First-principles data

When Lu4SO5 [C2] is calculated with PBEsol (remark: doubtful), the directional harmonic mean hole mass ⟨1/mh*⟩⁻¹ is 1.413 m_e. When Al5P3Sb2 [C2] is calculated with WC, the directional harmonic mean hole mass ⟨1/mh*⟩⁻¹ is 0.321 m_e. We ran MS2 on AgPS3 [C2/m] (remark: doubtful) and found that its directional harmonic mean hole mass ⟨1/mh*⟩⁻¹ is 1.725 m_e. We ran PBEsol on SnGeSi4O12 [C2] (remark: doubtful) and found that its directional harmonic mean hole mass ⟨1/mh*⟩⁻¹ is 3.736 m_e. We ran PBE+D3(BJ) on AlIn4N5 [C2/m] (remark: doubtful) and found that its directional harmonic mean hole mass ⟨1/mh*⟩⁻¹ is 0.521 m_e. When GaAl5As4Sb2 [P1] is calculated with PBE, the directional harmonic mean hole mass ⟨1/mh*⟩⁻¹ is 0.173 m_e and the mixing enthalpy with respect to Imm2 Ga3As2Sb and Imm2 Al3As2Sb is 3.367 meV per atom. When an atomically thin sheet of WCu2S2Se2 [Fmm2] (number of layers: 1) is calculated with rev-vdW-DF2, the directional harmonic mean hole mass ⟨1/mh*⟩⁻¹ is 0.492 m_e. We ran r2SCAN on Sb4SeS3I4 [Pm] and found that its directional harmonic mean hole mass ⟨1/mh*⟩⁻¹ is 0.806 m_e. When ZnBeGe2As2P2 [C2] is calculated with LDA, the directional harmonic mean hole mass ⟨1/mh*⟩⁻¹ is 0.184 m_e. When GaScY2N4 [C2/m] is calculated with r2SCAN, the directional harmonic mean hole mass ⟨1/mh*⟩⁻¹ is 0.524 m_e. When Mg4Zn3O7 [C2/m] is calculated with r2SCAN, the directional harmonic mean hole mass ⟨1/mh*⟩⁻¹ is 1.430 m_e. We ran PBEsol on La2B4O8BrCl [P1] (remark: doubtful) and found that its directional harmonic mean hole mass ⟨1/mh*⟩⁻¹ is 2.130 m_e. When CaBe2CS [P3m1] is calculated with PBE, the directional harmonic mean hole mass ⟨1/mh*⟩⁻¹ is 0.500 m_e, the shear modulus (VRH average) is 68.66 GPa, the isotropic Young's modulus in the Voigt–Reuss–Hill (VRH) scheme is 165.3 GPa, the elastic constant C11 is 192.1 GPa and the elastic constant C12 is 45.98 GPa. When MgV2O6 [Amm2] is calculated with PBEsol (remark: doubtful), the directional harmonic mean hole mass ⟨1/mh*⟩⁻¹ is 2.225 m_e. We ran PBE on TlCsClI [P4mm] (remark: doubtful) and found that its directional harmonic mean hole mass ⟨1/mh*⟩⁻¹ is 0.517 m_e. When SnSi2N4 [P21/m] is calculated with PBEsol, the directional harmonic mean hole mass ⟨1/mh*⟩⁻¹ is 1.286 m_e, the shear modulus (VRH average) is 66.37 GPa, the isotropic Young's modulus in the Voigt–Reuss–Hill (VRH) scheme is 178.7 GPa, the Poisson's ratio νH in the Hill approximation is 0.347 and the estimated Vickers hardness (empirical correlation) is 10.02 GPa. We ran PBEsol+D3 on a sheet of BiSb3Se2Te4 [Pm] (1 layer) (remark: doubtful) and found that its directional harmonic mean hole mass ⟨1/mh*⟩⁻¹ is 0.234 m_e. When an atomically thin sheet of Cr2Cl3Br3 is calculated with RPBE+U, the directional harmonic mean hole mass ⟨1/mh*⟩⁻¹ is 1.387 m_e and the maximum site-projected spin moment is 3.208 μ_B. We ran SCAN on SnMg2SiN4 [I-4] and found that its directional harmonic mean hole mass ⟨1/mh*⟩⁻¹ is 1.091 m_e. When Ga2TeSe [P63mc] is calculated with LDA, the directional harmonic mean hole mass ⟨1/mh*⟩⁻¹ is 0.154 m_e. When Rb2Cu2Ti2PN3 [Fmm2] is calculated with PBEsol, the directional harmonic mean hole mass ⟨1/mh*⟩⁻¹ is 0.998 m_e. When In2SeS [P63mc] is calculated with PBE+D3(BJ), the directional harmonic mean hole mass ⟨1/mh*⟩⁻¹ is 0.203 m_e. We ran WC+SOC on a sheet of MgCd2Cl6 [P-31m] (1 layer) (remark: doubtful) and found that its directional harmonic mean hole mass ⟨1/mh*⟩⁻¹ is 1.483 m_e. When LuKF4 [R-3m] is calculated with PBE (remark: doubtful), the directional harmonic mean hole mass ⟨1/mh*⟩⁻¹ is 5.567 m_e. When r-BN [R3m] is calculated with r²SCAN+rVV10, the directional harmonic mean hole mass ⟨1/mh*⟩⁻¹ is 0.926 m_e. When an atomically thin sheet of ZnSnS2 [R3m] (2 layers thick) is calculated with GLLB-SC, the directional harmonic mean hole mass ⟨1/mh*⟩⁻¹ is 2.331 m_e. When W2S3Se [Pm] is calculated with r²SCAN+rVV10, the directional harmonic mean hole mass ⟨1/mh*⟩⁻¹ is 0.689 m_e. We ran PBEsol on PdBaLiH3 [P63/mmc] and found that its directional harmonic mean hole mass ⟨1/mh*⟩⁻¹ is 0.471 m_e, its shear modulus (VRH average) is 19.64 GPa, its isotropic Young's modulus in the Voigt–Reuss–Hill (VRH) scheme is 51.30 GPa, its elastic constant C11 is 83.29 GPa, its elastic constant C12 is 38.08 GPa and its elastic constant C13 is 8.52 GPa. We ran rev-vdW-DF2 on Sn4SSe2Te [Pm] and found that its directional harmonic mean hole mass ⟨1/mh*⟩⁻¹ is 0.259 m_e. We ran optB88-vdW on SnGe2Se2Te [P3m1] (remark: doubtful) and found that its directional harmonic mean hole mass ⟨1/mh*⟩⁻¹ is 0.241 m_e. We ran PBEsol on Al2ScYO6 [Imm2] and found that its directional harmonic mean hole mass ⟨1/mh*⟩⁻¹ is 1.133 m_e. When an atomically thin sheet of PbI2 [Cmce] (number of layers: 1) is calculated with LDA, the directional harmonic mean hole mass ⟨1/mh*⟩⁻¹ is 1.278 m_e.